Cu2RuO3 in Pnna / r²SCAN / largest atomic moment: 0.88 μB / magnetisation: 0.00 T / size of the spin polarisation at Fermi level: 0.00 % / lead of parallel spins over the best other order: -15 meV per magnetic atom
BaFeN in Cmcm / r²SCAN / volume: 23 Å³ per atom
LaTeSO6 in C2/m / r2SCAN+rVV10 / formation energy: -2.1 eV per atom
InGe2As(114) in I-42d / r²SCAN / surface energy: 0.7 J/m²
Sc2TiSi in P4/nmm / r²SCAN / density: 3.40 g/cm³ / energy above competing phases: 50 meV/atom / cohesive energy: 4.86 eV/atom / states at Fermi level: 0.74 per eV per atom
LiMnTiO4 in P3121 / r2SCAN+U / bulk modulus: 124 GPa
Cr4Al in R-3m / r²SCAN / shear modulus: 124 GPa / Young's modulus: 273 GPa
La2SiN2S2 in P-1 / r2SCAN+rVV10 / density: 4.64 g/cm³ / energy above competing phases: 184 meV/atom / cohesive energy: 6.02 eV/atom
Lu2SnO4 in P212121 / r2SCAN+rVV10 / volume: 14 Å³ per atom
CaPt3P2F2 in C2/m / r²SCAN / density: 9.41 g/cm³ / energy above competing phases: 138 meV/atom / cohesive energy: 5.25 eV/atom / states at Fermi level: 0.25 per eV per atom
Nb3Mn20C6 in Fm-3m, double counting: fixed, bands: pbesol, kelvin: 600 / PBEsol+DMFT at 600 K with a fixed double counting, paramagnetic / paramagnet's gap by DMFT: 0.0 eV / mass enhancement by DMFT: 3.16 / electronic heat capacity coefficient γ by DMFT, per formula unit: 442.2 mJ/(mol K²) / paramagnet's largest lasting local moment along one axis by DMFT: 1.76 μB / largest instantaneous local moment along one axis by DMFT: 2.62 μB
Nb3SbS6 in R3m / PET-OMat, harmonic, on a structure that the potential relaxed and DFT didn't / lowest optical phonon at Γ (negative if imaginary) by a learned potential: 6 cm⁻¹ / highest phonon at Γ without the LO shift by a learned potential: 406 cm⁻¹ / lowest phonon among the waves that double the cell (negative if imaginary) by a learned potential: 6 cm⁻¹ / most imaginary phonon (negative, or 0 if there is none) by a learned potential: 0 cm⁻¹ / top of the phonon spectrum by a learned potential: 406 cm⁻¹ / mean phonon frequency by a learned potential: 240 cm⁻¹